Calculated properties

| Formula | Space group | Method | Result | observed |
|---|---|---|---|---|
| rhombohedral Rb2HoGaI6 | R-3 | r2SCAN+rVV10 | electron effective mass in the ab plane 0.59 m_e; me*[001] 0.65 m_e | - |
| orthorhombic Bi(SH)S | Pnma | HSE06 | calculated direct band gap 2.84 eV; calculated fundamental gap including spin–orbit effects 1.64 eV; calculated minimum direct band gap with spin-orbit coupling 2.00 eV | - |
| triclinic NaOs2Br8 | P-1 | HSE06 | calculated bandgap energy 0.9 eV | - |
| rhombohedral Sr4PaNp3N8 | R-3m | r2SCAN | net spin moment 0.6 μB/atom | - |
| hexagonal SrRuO3 | P6_3/mmc | r2SCAN | net spin moment 0.0 μB/atom | SrRuO3 (orthorhombic perovskite, Pnma): saturation moment per atom 0.28 μB |
| triclinic Bi4(P2Se6)3 | P-1 | r2SCAN+rVV10 | elastic modulus c11 46.7 GPa; elastic modulus c12 16.2 GPa; elastic modulus c13 13.9 GPa; elastic modulus c22 47.7 GPa; elastic modulus c23 9.5 GPa; elastic modulus c33 46.2 GPa | - |
| hexagonal SrRh3Si2 | P6/mmm | r2SCAN | principal component of the electric field gradient at the strontium site 7.63 ×10²¹ V/m²; Sr quadrupolar asymmetry parameter ηQ 0.00; size of the Sr NMR quadrupolar coupling CQ 56.3 MHz; highest Sr NQR frequency 9.38 MHz; principal component of the electric field gradient at the rhodium site 5.03 ×10²¹ V/m²; Rh quadrupolar asymmetry parameter ηQ 0.08 | - |
| cubic Ba4Bi3ScO12 | Im-3m | r2SCAN | density 7.45 g cm⁻³ | - |